Within r2SCAN meta-GGA, Mo on amorphous HfO2 (remark: a learned potential made the glass) is found to have a work function of the parted electrode of 4.02 eV and a unrelaxed work of separation of 2.77 J/m².

Within r2SCAN meta-GGA, the interface between CoZn and a-ZrO$_{2}$ (remark: a learned potential made the glass) is found to have a work function of the parted electrode of 4.04 eV and a unrelaxed work of separation of 1.06 J/m².

Within r2SCAN meta-GGA, W3Ga on amorphous HfO2 (remark: a learned potential made the glass) is found to have a work function of the parted electrode of 4.34 eV and a unrelaxed work of separation of 1.52 J/m².

the interface between CdHf and a-ZrO$_{2}$ was studied in r2SCAN meta-GGA (remark: a learned potential made the glass), where its work function of the parted electrode equals 3.70 eV and its unrelaxed work of separation equals 2.08 J/m².

Within r2SCAN meta-GGA, the interface between PtTi and a-Al$_{2}$O$_{3}$ (remark: a learned potential made the glass) is found to have a work function of the parted electrode of 3.65 eV and a unrelaxed work of separation of 2.59 J/m².

Ta3Ni on amorphous ZrO2 was studied in r2SCAN meta-GGA (remark: a learned potential made the glass), where its work function of the parted electrode equals 4.07 eV and its unrelaxed work of separation equals 3.69 J/m².

the interface between NbSb and a-Al$_{2}$O$_{3}$ was studied in r2SCAN meta-GGA (remark: a learned potential made the glass), where its work function of the parted electrode equals 4.51 eV and its unrelaxed work of separation equals 0.354 J/m².

Ni3Zn on amorphous ZrO2 was studied in r2SCAN meta-GGA (remark: a learned potential made the glass), where its work function of the parted electrode equals 4.30 eV and its unrelaxed work of separation equals 1.64 J/m².

Within r2SCAN meta-GGA, FeRu on amorphous Al2O3 (remark: a learned potential made the glass) is found to have a work function of the parted electrode of 4.52 eV and a unrelaxed work of separation of 1.45 J/m².

MoZr on amorphous Al2O3 was studied in r2SCAN meta-GGA (remark: a learned potential made the glass), where its work function of the parted electrode equals 3.39 eV and its unrelaxed work of separation equals 3.11 J/m².

Within r2SCAN meta-GGA, Zr on amorphous HfO2 (remark: a learned potential made the glass) is found to have a work function of the parted electrode of 3.40 eV and a unrelaxed work of separation of 3.76 J/m².

Within r2SCAN meta-GGA, the interface between Ti$_{3}$Fe and a-HfO$_{2}$ (remark: a learned potential made the glass) is found to have a work function of the parted electrode of 3.55 eV and a unrelaxed work of separation of 3.80 J/m².

the interface between Ga$_{3}$Cu and a-Al$_{2}$O$_{3}$ was studied in r2SCAN meta-GGA (remark: a learned potential made the glass), where its work function of the parted electrode equals 4.24 eV and its unrelaxed work of separation equals 0.662 J/m².

Within r2SCAN meta-GGA, the interface between HfMo and a-HfO$_{2}$ (remark: a learned potential made the glass) is found to have a work function of the parted electrode of 3.58 eV and a unrelaxed work of separation of 3.70 J/m².

Within r2SCAN meta-GGA, the interface between Ir$_{3}$Rh and a-ZrO$_{2}$ (remark: a learned potential made the glass) is found to have a work function of the parted electrode of 4.90 eV and a unrelaxed work of separation of 1.89 J/m².

the interface between AlAu and a-ZrO$_{2}$ was studied in r2SCAN meta-GGA (remark: a learned potential made the glass), where its work function of the parted electrode equals 4.27 eV and its unrelaxed work of separation equals 2.10 J/m².

Within r2SCAN meta-GGA, the interface between Ba$_{3}$Ag and a-HfO$_{2}$ (remark: a learned potential made the glass) is found to have a work function of the parted electrode of 2.32 eV.

the interface between MoRe and a-Al$_{2}$O$_{3}$ was studied in r2SCAN meta-GGA (remark: a learned potential made the glass), where its work function of the parted electrode equals 3.94 eV and its unrelaxed work of separation equals 2.48 J/m².

Within r2SCAN meta-GGA, the interface between Pb$_{3}$Tc and a-Al$_{2}$O$_{3}$ (remark: a learned potential made the glass) is found to have a work function of the parted electrode of 3.89 eV and a unrelaxed work of separation of 0.260 J/m².

Within r2SCAN meta-GGA, Bi on amorphous Al2O3 (remark: a learned potential made the glass) is found to have a work function of the parted electrode of 4.00 eV and a unrelaxed work of separation of 0.157 J/m².

Within r2SCAN meta-GGA, the interface between Ti$_{3}$Ir and a-ZrO$_{2}$ (remark: a learned potential made the glass) is found to have a work function of the parted electrode of 3.61 eV and a unrelaxed work of separation of 4.51 J/m².

Within r2SCAN meta-GGA, the interface between CaLa and a-HfO$_{2}$ (remark: a learned potential made the glass) is found to have a work function of the parted electrode of 2.80 eV.

Within r2SCAN meta-GGA, Co3Ta on amorphous HfO2 (remark: a learned potential made the glass) is found to have a work function of the parted electrode of 4.22 eV and a unrelaxed work of separation of 2.72 J/m².

Within r2SCAN meta-GGA, the interface between TcSi$_{3}$ and a-HfO$_{2}$ (remark: a learned potential made the glass) is found to have a work function of the parted electrode of 4.73 eV and a unrelaxed work of separation of 1.80 J/m².